DFT results

zero-bias junction of FE HfO₂(001) (Pca2_1) with Ti-terminated TiN(111) on both sides, 8 cation planes thick, rock-salt TiN strained to fit the film, abrupt single-domain model, polarization counted from cubic fluorite, with 1/2 O added for each outermost cation at its top interface, polarized away from the top interface, planes counted from the interface that the polarization points away from by r2SCAN+rVV10 (remark: not checked against measurements) → mean net Bader charge on the cations of cation layer 7 2.64 e, mean net Bader charge on the cations of cation layer 8 1.88 e